DFT results

Crystal & Space group & Case & Theory & Result \\
\hline
Cd3W4Se8Br6 & P312 & - & r2SCAN+rVV10 & theoretical Kane parameter Ep for the transition across the lowest direct bandgap 3.06 eV \\
Na4TiS4 & Pnma & - & r2SCAN+rVV10 & theoretical Kane parameter Ep for the transition across the lowest direct bandgap 0.12 eV \\
Ba2HgBr6 & R-3 & - & r2SCAN & theoretical Kane parameter Ep for the transition across the lowest direct bandgap 0.00 eV \\
SnOF2 & C2/c & - & r2SCAN+rVV10 & theoretical Kane parameter Ep for the transition across the lowest direct bandgap 0.70 eV \\
Rb2ZrAs2 & Ibam & gap: HSE06, wavelength: 589, thickness: 500 & r2SCAN+rVV10 & theoretical Kane parameter Ep for the transition across the lowest direct bandgap 0.00 eV \\
Ba2(O2)F2 & C2/m & - & r2SCAN & theoretical Kane parameter Ep for the transition across the lowest direct bandgap 0.00 eV \\
SrMgSi & Pnma & gap: HSE06, wavelength: 589, thickness: 500 & r2SCAN & theoretical Kane parameter Ep for the transition across the lowest direct bandgap 0.00 eV \\
CuCdAsSe4 & I-4 & - & r2SCAN+rVV10 & theoretical Kane parameter Ep for the transition across the lowest direct bandgap 4.60 eV \\
Ca3BiSb & R-3 & - & r2SCAN & theoretical Kane parameter Ep for the transition across the lowest direct bandgap 2.99 eV; theoretical energy of the absorption threshold above the fundamental gap 0.12 eV \\
Mg5BeP4 & P-3m1 & - & r2SCAN & theoretical Kane parameter Ep for the transition across the lowest direct bandgap 0.03 eV \\
B2S3 & P6_3/mcm & gap: HSE06, wavelength: 589, thickness: 500 & r2SCAN & theoretical Kane parameter Ep for the transition across the lowest direct bandgap 0.00 eV \\
InBr3 & C2/m & gap: G0W0, wavelength: 230, thickness: 500 & r2SCAN+rVV10 & theoretical Kane parameter Ep for the transition across the lowest direct bandgap 1.48 eV \\
NaLaSn2S4 & I-4m2 & gap: own, wavelength: 589, thickness: 500 & r2SCAN & theoretical Kane parameter Ep for the transition across the lowest direct bandgap 0.00 eV \\
TiGe2N4 & R-3 & - & r2SCAN & theoretical Kane parameter Ep for the transition across the lowest direct bandgap 0.00 eV \\
KICl4 & P4/mcc & - & r2SCAN & theoretical Kane parameter Ep for the transition across the lowest direct bandgap 0.00 eV \\
KCuThTeS2 & Cmcm & gap: HSE06, wavelength: 589, thickness: 500 & r2SCAN & theoretical Kane parameter Ep for the transition across the lowest direct bandgap 0.00 eV \\
Ba3CaMoO7 & P21 & - & r2SCAN & theoretical Kane parameter Ep for the transition across the lowest direct bandgap 0.00 eV \\
RbBa4Sb3O & I4/mcm & - & r2SCAN+rVV10 & theoretical Kane parameter Ep for the transition across the lowest direct bandgap 0.04 eV; theoretical energy of the absorption threshold above the fundamental gap 0.49 eV \\
Mg6Al6Ge4S19 & Pm & gap: HSE06, wavelength: 589, thickness: 500 & r2SCAN+rVV10 & theoretical Kane parameter Ep for the transition across the lowest direct bandgap 0.59 eV \\
Te2Se & C2 & - & r2SCAN & theoretical Kane parameter Ep for the transition across the lowest direct bandgap 1.93 eV \\
cubic K2SiH6 & - & - & r2SCAN & theoretical Kane parameter Ep for the transition across the lowest direct bandgap 0.00 eV; theoretical energy of the absorption threshold above the fundamental gap 1.40 eV \\
KOCN & R-3m & gap: HSE06, wavelength: 532, thickness: 500 & r2SCAN & theoretical Kane parameter Ep for the transition across the lowest direct bandgap 0.12 eV \\
Na2LiSb & P6_3/mmc & gap: HSE06, wavelength: 760, thickness: 500 & r2SCAN & theoretical Kane parameter Ep for the transition across the lowest direct bandgap 3.87 eV \\
LiBe2AlC2 & R3m & - & r2SCAN & theoretical Kane parameter Ep for the transition across the lowest direct bandgap 0.01 eV \\
CsRb2OBr & P4/mmm & - & r2SCAN+rVV10 & theoretical Kane parameter Ep for the transition across the lowest direct bandgap 0.08 eV; theoretical energy of the absorption threshold above the fundamental gap 2.25 eV \\
SbPSe3 & P3 & gap: HSE06, wavelength: 589, thickness: 50 & r2SCAN & theoretical Kane parameter Ep for the transition across the lowest direct bandgap 0.22 eV \\
BaGe2Se5 & Fd-3m & - & r2SCAN+rVV10 & theoretical Kane parameter Ep for the transition across the lowest direct bandgap 0.00 eV \\
La2O2S & Amm2 & - & r2SCAN & theoretical Kane parameter Ep for the transition across the lowest direct bandgap 0.11 eV \\
AsSeBr & P21/m & - & r2SCAN & theoretical Kane parameter Ep for the transition across the lowest direct bandgap 0.76 eV \\
LaZnPO & P4/nmm & - & r2SCAN & theoretical Kane parameter Ep for the transition across the lowest direct bandgap 0.00 eV; theoretical energy of the absorption threshold above the fundamental gap 1.24 eV \\
α-ZrNCl & Pmmn & - & r2SCAN+D4 & theoretical Kane parameter Ep for the transition across the lowest direct bandgap 1.80 eV; theoretical energy of the absorption threshold above the fundamental gap 0.00 eV \\
Sn3SeS2 & P21/c & gap: HSE06, wavelength: 1550, thickness: 500 & r2SCAN & theoretical Kane parameter Ep for the transition across the lowest direct bandgap 0.12 eV \\